* 3C-carborundum (space group F4̄3m, #216), V_Si, most stable geometry for each charge state: HSE06 (remark: the spin is unsure; not checked against measurements) (0/−) level relative to the valence band maximum 1.38 eV, pressure coefficient of the (0/-1) transition level relative to the valence band maximum -7 meV/GPa, shift per unit pressure of the (0/-1) trap depth measured from the conduction band edge, EC − ET 5 meV/GPa
* cleavage of free RuOCl⁺ into RuCl and O with the charge retained on the O fragment: ωB97M-V//ωB97X-D3(BJ) (remark: not checked against measurements) dissociation energy at 0 K 9.13 eV
* Ti₅Si₃ (pentatitanium trisilicide) (space group P6₃/mcm, #193), lithium impurity atoms dissolved, rich conditions defined by equilibrium with the elemental solids or by vacancy formation energies falling to zero, other intermetallic or compound phases disregarded: PBEsol on r²SCAN geometries (remark: not checked against measurements) equilibrium activation energy for diffusion by the interstitial mechanism, relative to its most stable site (Ti-rich limit) 0.65 eV, equilibrium activation energy for diffusion by the interstitial mechanism, relative to its most stable site (Si-rich limit) 1.89 eV
* the gas-phase reaction Be(NMe2)2 → Be(NMe2) + NMe2: a collision-limit estimate on ωB97M-V//PBE0-D3(BJ) (remark: not checked against measurements) upper limit of log10 k∞ (k∞ in s⁻¹) at 200 °C -28.3, upper limit of log10 k∞ (k∞ in s⁻¹) at 300 °C -19.9, upper limit of log10 k∞ (k∞ in s⁻¹) at 400 °C -14.0
* amorphous HfO₂ with 6.7 OH/nm², reaction O-H* + SnCl4 → O-SnCl3* + HCl, 1.19 nm² supercell: rev-vdW-DF2//r²SCAN+rVV10 (remark: not checked against measurements; one patch of a glass that a learned potential made) ΔEr for forming the adsorbed products from the non-interacting reactants -0.41 eV, energy of the separated products relative to the separated reactants -0.29 eV, product desorption energy 0.12 eV
* bare Mo(110), reaction Ru(tmm)(CO)3 → Ru(tmm)(CO)2* + CO* (Ru(tmm)(CO)3 = tricarbonyl(trimethylenemethane)ruthenium) at a full inhibitor layer of aniline (bound by aniline → C6H6N* + ½ H2; 2.6 per nm²), less one molecule per cell,, 1.54 nm² cell: optB88-vdW//r²SCAN+rVV10 (remark: not checked against measurements; from a constrained structure, not a true saddle) transition-state energy relative to the separated reactants -3.00 eV, activation energy from the adsorbed state 1.55 eV, shift of the transition-state energy by the inhibitor, inhibited less uninhibited surface, each at its best site 1.50 eV
* Si(110) surface with all other sites capped by H, band of the umbrella of SiH3 bonded to Si (one mode per cell) at the reacting site after the step SiH3Cl(g) → SiH3* + Cl* (at two bonded surface atoms (bare Si and bare Si)), cell area 1.3 nm²: rev-vdW-DF2 (remark: the product may have lower forms) harmonic vibrational wavenumber ν̃ 834 1/cm
* amorphous indium-zinc oxide (1:3 In:Zn), O atom (bonded to 4 Zn at 1.92 to 1.97 Å), melt-quench model no. 3, without defects: LAK on r²SCAN geometries (remark: such values missed their lab check; a learned potential made the glass) NQCC C_Q for ¹⁷O 1.23 MHz
* low-density non-crystalline InGaZnO₄ (mass density 4.75 g/cm³), Zn atom (neighbours O at 1.87, 1.95 and 1.97 Å; nearest metal In at 2.98 Å; 2.03 Å from the defect) at an O vacancy (charge +1; the missing O was bonded to 1 In, 1 Ga and 1 Zn; nearest metals In at 1.8 Å, Zn at 2.0 Å, Ga at 2.8 Å, In at 3.6 Å and Zn at 4.0 Å): r2SCAN (remark: not checked against measurements; a learned potential made the glass; the isotropic part lacks core polarization; this form is never the stable one in HSE06) ⁶⁷Zn Fermi contact coupling constant 31.2 MHz, smallest-magnitude principal component of the zinc-67 hyperfine interaction 23.7 MHz, principal ⁶⁷Zn hyperfine coupling constant of intermediate magnitude 26.4 MHz, largest-magnitude principal value of the ⁶⁷Zn hyperfine tensor 43.6 MHz
* amorphous SiC:H with a hydrogen content of 42 at.% (simulation cell Si₄₀C₄₄H₆₀), one HCl molecule, passing through one cell's bottleneck ring (9 Si, 9 C), centered 1.59 Å from the nearest glass atom before insertion, nearest contact H···H = 1.17 Å: transition-state theory on r²SCAN+rVV10 (remark: not checked against measurements; the glass is a bond-switching model; for the intact gas, which may also react with the glass; a lower path may be missing; uncertain by an order of magnitude or more; a real film may be far more permeable) cell-specific log10 permeability (mol/(m s Pa), dilute gas, T = 25 °C) -61.6, cell-specific log10 permeability (mol/(m s Pa), dilute gas, T = 200 °C) -44.7, cell-specific log10 permeability (mol/(m s Pa), dilute gas, T = 400 °C) -36.2
* N,N'-diisopropyl-N'',N''-dimethylguanidine adsorbed on hydroxylated α-Al2O3(0001), with 15.3 bridging OH per nm², molecularly adsorbed at 0.73 per nm²: r²SCAN+rVV10 surface deformation energy 0.06 eV, adsorbate contribution to the deformation energy 0.22 eV, adsorbate-surface interaction energy E_int at the adsorbed geometry -1.27 eV, adsorption energy contribution from nonlocal vdW correlation -0.66 eV
* α-cristobalite SiO2(101) with 4.9 single silanols per nm², N atom (in C4H12N2Si; bonded to 2 C and Si) of the adsorbed product of the step O-SiH(NMe2)2* + H → O-Si(NMe2)2* + H2 (earlier: SiH(NMe2)3 binds at O-H and loses NMe2 as HNMe2), coverage 0.61 per nm²: r²SCAN ΔSCF on r²SCAN+rVV10 geometries (remark: its lab check passed, but had no case like this; the product may have lower forms) N 1s core-electron binding energy (CEBE) from the adsorbate-free substrate's vacuum level on a scale anchored to one measured line 404.13 eV
* CuAu-I ordered In₀.₅Ga₀.₅As (space group P4̄m2, #115), Be diffusing interstitially, an ordered alloy, path: the lowest for long-range travel within one plane, charge +2: HSE06 (remark: a rival form or path lies close; not checked against measurements) ΔVm (> 0 if the migration barrier rises under compression) 1.1 Å^3, biaxial strain sensitivity of the activation energy for migration, (001) plane, tension positive -9 meV/%, (∂Em/∂ε)_min over orientations, uniaxial stress along [100] in the tetragonal setting, tension positive -19 meV/%, largest (most positive) strain coefficient of the migration barrier over all orientations, uniaxial tension along tetragonal [100] 10 meV/%
* gaseous SiCl3I, name: trichloroiodosilane: B2GP-PLYP-D3(BJ)//ωB97X-D3(BJ) vertical ionization energy 10.12 eV, adiabatic ionization energy 9.73 eV
* the reaction SiCl2N(CH3)2* → SiClN(CH3)2* + Cl* on Si-terminated ZrSi2(021) (axes c < a < b): r²SCAN+rVV10//rev-vdW-DF2 (remark: the same calculation in rev-vdW-DF2 missed its lab check; the barrier may be too low, as DFT didn't follow the whole path) barrier height from the adsorbed reactant to the transition state 0.42 eV
* O-site vacancy in amorphous quaternary In–Ga–Zn–O, In:Ga:Zn = 1:4:1, structure 3, 174 atoms per cell: HSE06 + transition-state theory with r²SCAN prefactors (remark: a learned potential made the glass; not checked against measurements) activation energy of the defect's diffusivity at charge +2, 100 to 400 °C 1.54 eV, log10 of the Arrhenius prefactor of the diffusivity in cm²/s for charge +2 between 100 and 400 °C -0.6
* gas-phase dissociation SiCl(NMe2)⁺ → SiCl⁺ + NMe2: ωB97M-V//ωB97X-D3(BJ) (remark: not checked against measurements) dissociation energy at 0 K 2.55 eV
* wurtzite AlN (space group P63mc), B on Al's site next to O on N's site, charge +1: r2SCAN Bader partial charge q on one aluminum atom lying 3.8 Å from the defect center 2.40 e, Bader partial charge q on one aluminum atom lying 3.9 Å from the defect center 2.40 e, average Bader charge of 2 N atoms 4.1 Å from the defect center -2.39 e
* amorphous In-Ga-Zn oxide (In:Ga:Zn = 1:3:6), O atom (bonded to 1 In, 1 Ga and 2 Zn; 2.26 Å from the defect) at an O vacancy (charge 0; the missing O was bonded to 1 Ga and 3 Zn; nearest metals Zn at 2.1 Å, Zn at 2.1 Å, Zn at 2.5 Å, Ga at 2.6 Å and Ga at 3.1 Å): r2SCAN (remark: not checked against measurements; a learned potential made the glass; with the core hole its sign may differ) O 1s binding energy shift in the initial-state approximation, relative to the O mean in the pristine film 0.57 eV, ΔEB(O 1s, initial state) with respect to the same site in the defect-free cell 0.20 eV
* reaction HBr* → Br* + H* on Si-terminated C54-TiSi2(111) precovered with 18.4 Si per nm², surface cell area 1.36 nm²: rev-vdW-DF2 (remark: this method missed its lab check on clean surfaces' barriers; the surface itself rearranges; the layer rearranges into a lower form than its reference; the layer is metastable; a lower path, on which other bonds change too, may exist; the clean surface's value is doubtful) transition-state energy relative to that on the clean surface, both referenced to the gas phase -0.25 eV
* the reaction W((CH3)3CN)(N(CH3)2)2* → W(N(CH3)2)2* + (CH3)3CN* on Si-terminated tetragonal WSi2(112): r²SCAN+rVV10//rev-vdW-DF2 (remark: this method puts whole depositions too far uphill) ΔE_rxn (species adsorbed separately) -0.33 eV
* gas-phase dissociative ionization e⁻ + SeHPh → SePh + H⁺ + 2 e⁻: CCSD(T)//ωB97X-D3(BJ) (remark: not checked against measurements) thermochemical reaction threshold ΔE(0 K) 16.67 eV
* ZrO₂ (zirconium(IV) oxide) (space group P4₂/nmc, #137), Liᵢ: r2SCAN shortest Li–O separation, defect charge 0 1.96 Å
* bare Ru(0001), intact adsorbed AlMe3, coverage 0.99 per nm²: r²SCAN on r²SCAN+rVV10 geometries (remark: at best metastable, as a reacted form is lower) work function of the adsorbate-covered surface 4.04 eV
* gas-phase reaction AlH2(OSiMe3) → AlH + SiMe3(OH): r²SCAN-D4//PBE0-D3(BJ) (remark: not checked against measurements) HTS − H_reactants at 298 K, single step 296.4 kJ mol⁻¹
* bare tungsten(110), reaction HfI4 → HfI3* + I* at a full inhibitor layer of 3-hexyne (bound by hexyne → C6H9* + ½ H2; 3.4 per nm²), less one molecule per cell,, 1.48 nm² supercell: r²SCAN+rVV10 (remark: not checked against measurements) ΔEr for forming the adsorbed products from the non-interacting reactants -2.56 eV
* RhH(PF₃)₄* + H* -> Rh(PF₃)₄* + H₂* on Al/Rh-terminated RhAl (110): harmonic transition-state theory on rev-vdW-DF2 (remark: this method missed its lab check on barriers; the barrier may be too low, as DFT didn't follow the whole path) 200 °C forward rate constant per site at unit coverages, log10(k/s⁻¹) 6.5, 300 °C forward rate constant per site at unit coverages, log10(k/s⁻¹) 7.7, 400 °C forward rate constant per site at unit coverages, log10(k/s⁻¹) 8.7, 300 °C reverse rate constant per site at unit coverages, log10(k/s⁻¹) 0.0
* AbA BcB-stacked WSe₂ bilayer at 0° twist, notation starts at the bottom, capitals mark anions, subject to a perpendicular field D/ε0, positive when directed upward, structure kept fixed, step is the potential change from the lower vacuum to the upper, net of the bare applied-field drop: rev-vdW-DF2 (remark: not checked against measurements) potential step at an applied field of 2 V/nm 2213.5 mV
* wurtzite gallium mononitride (space group P6₃mc, #186), Pᵢ: DD-RSH-CAM (remark: a lower state may be missing; this method missed its lab check) lowest stable net charge -1 e
* single Ga-for-Ni substitution 4.2 Å under the mixed Al–Ni termination of NiAl(110): BEEF-vdW on rescaled rev-vdW-DF2 geometries (remark: the same calculation in rev-vdW-DF2 missed its lab check on pure metals) incorporation energy of Ga in place of Ni (Ga supplied by gaseous GaH₃ minus 3/2 H₂, removed atom added to the ferromagnetic Ni crystal) 0.58 eV
* H-covered InP(001)-2×2, reaction Ga(C2H5)3(g) + H* → Ga(C2H5)2* + C2H6(g) (exchange with a surface group; the molecule's C atom bonds to the surface group's H atom, and the rest of the molecule stays on the surface) at a surface P atom, a single H on every dimer, surface cell of 1.39 nm²: r²SCAN+rVV10 (remark: not checked against measurements; includes a rearrangement after desorption) E_des of the gaseous product -0.14 eV
* the reaction CH2NH2* → CHNH2* + H* on Hf/N-terminated HfN(100): rev-vdW-DF2 (remark: not checked against measurements; the program warned about an electronic state) ΔE_rxn (species adsorbed separately) 1.09 eV